crystal, system, theory, remark, effective Hubbard correlation energy U of the defect [eV]
an interstitial O2 molecule in amorphous InGaZnO4 of low density (5.53 g/cm³), "at a site beside a void where it rests at charge 0 as a triplet O2 molecule, with O bonded to no metal, and O bonded to no metal", HSE06 hybrid DFT, "a learned potential made the glass; not checked against measurements, and a related check on crystals missed; one site in one model; includes a lasting rearrangement of the glass", 0.06